1. the gas-phase dissociative ionization e⁻ + TaCl(OEt) → Ta(OEt)⁺ + Cl + 2 e⁻: PBE0-D3(BJ)//ωB97X-D3(BJ) (remark: not checked against measurements; a ground state's spin is unsure) thermochemical threshold energy at 0 K 11.66 eV
2. Sn(NMe2)4 adsorbed on Si(100)-(2×1), with one Cl on each dimer atom, adsorbed without dissociation, 0.85/nm²: HSE06-D3//r2SCAN+rVV10 (remark: not checked against measurements; the gap nearly closes, so it's sensitive to the cell and method; at best metastable, as a reacted form is lower in r2SCAN+rVV10) adsorption energy (negative if bound) -0.62 eV
3. F-covered Pt(111) (0.9 F atoms per nm² on the terrace), etch step *PtF3 + *F → PtF4(g) (the Pt is an adatom, and takes F from the terrace), 1.07 nm^2 surface supercell: r2SCAN+rVV10 (remark: not checked against measurements; its electronic state is in doubt; the open-shell product is less sure) overall barrier (largest rise from any state to a later one, desorption included) 3.23 eV
4. gas-phase dissociation ZrCpH2 → ZrH2 + Cp: ωB97M-V//ωB97X-D3(BJ) (remark: not checked against measurements) bond dissociation energy at 0 K 4.71 eV
5. corundum (aluminium oxide), Er_Al, isotropic average, with 1e20 neutral defects per cm³: r2SCAN + T-matrix and Boltzmann transport (remark: this method missed its lab check; may not be converged in the phonon mesh) lattice thermal conductivity at 300 K (with only the defect's mass change) 28.3 W/(m K), lattice thermal conductivity at 300 K (with only the defect's force-constant change) 32.0 W/(m K)
6. c-boron nitride, As_i, +3 charge state, excluding phonon scattering by free carriers: PBEsol (partly with r2SCAN force constants) + T-matrix and Boltzmann transport (remark: the same calculation in r2SCAN missed its lab check on dopants that give free carriers; the defect's scattering is probably a little low) threshold defect concentration (lowering the lattice thermal conductivity at 300 K by 10%) 1.4e+18 cm⁻³, threshold defect concentration (lowering the lattice thermal conductivity at 300 K by 50%) 2.3e+19 cm⁻³
7. cubic cadmium(II) sulfide (F-43m), N_i, atoms exchanged with reservoirs of the pure elements: HSE06 (remark: a lower state may be missing; not checked against measurements) formation energy with Fermi level in mid gap 3.46 eV, most stable charge with Fermi level in mid gap 1 e, formation energy with Fermi level at valence band top (charge +1) 2.41 eV, formation energy with Fermi level at valence band top (charge 0) 3.83 eV
8. zinc-blende InP (F-43m), Sn on P's site, charge -1, no free-carrier scattering, 1e20 defects/cm³: PBEsol (partly with r2SCAN force constants) + T-matrix and Boltzmann transport (remark: the same calculation in r2SCAN missed its lab check on dopants that give free carriers) lattice thermal conductivity at 300 K (with only the defect's mass change) 28.6 W/(m K)
9. amorphous-phase InGaZnO4, O atom (bonded to 2 In and 1 Ga; 3.48 Å from the defect) at an O vacancy holding one H (charge -1; as H on metal; the missing O was bonded to 2 Ga and 1 Zn; nearest metals In at 2.0 Å, In at 2.1 Å, In at 2.4 Å, Ga at 2.8 Å and Ga at 3.5 Å): HSE06 on r2SCAN geometries (remark: such values missed their lab check; a learned potential made the glass; it may ionize in a larger cell; metals trap two of the electrons, and in HSE06 such forms are almost never as stable as charge +1) quadrupole coupling C_Q of ¹⁷O 5.27 MHz
10. hydroxylated monoclinic HfO2(-111) surface (2.3 terminal OH/nm², 2.3 bridging OH/nm²), C atom (in C9H17HfN2O3; bonded to H, 2 C and Hf; C-C 1.42 to 1.52 Å, C-Hf 2.43 Å; one of 2 alike) of the adsorbed product of the step O-Hf(C5H5)(NMe2)2* + O3 → O-Hf(NMe2)2(C5H5O3)* (earlier: HfCp(NMe2)3 binds at O-H and loses NMe2 as HNMe2), adsorbate coverage of 0.76 per nm²: r2SCAN on r2SCAN+rVV10 geometries (remark: the product may have lower forms) Bader charge of C (ground state) -0.24 e, Bader charge of C (with the core hole, counting its charge) -1.22 e, adsorbate's gain of Bader electrons with the core hole (which overstates the charge transfer) 0.19, range of the initial-state C 1s shifts over the like atoms (highest less lowest) 0.31 eV
11. SiHOC(CH3)(CHC(CH3)(O)) on Mo(321): rev-vdW-DF2 shortest bond from adsorbate C to surface Mo 2.41 Å, shortest bond from adsorbate O to surface Mo 2.12 Å, shortest bond from adsorbate H to surface Mo 1.87 Å, shortest bond from adsorbate Si to surface Mo 2.44 Å, longest C-C bond length within the adsorbate 1.51 Å, longest C-O bond length within the adsorbate 1.44 Å
12. gas-phase reaction PH2(NMe2) → PH3 + MeN=CH2: transition-state theory on PBE0-D3(BJ) (remark: not checked against measurements) log10 of the high-pressure rate constant in s⁻¹ (200 °C) -21.1, log10 of the high-pressure rate constant in s⁻¹ (300 °C) -15.1, log10 of the high-pressure rate constant in s⁻¹ (400 °C) -10.9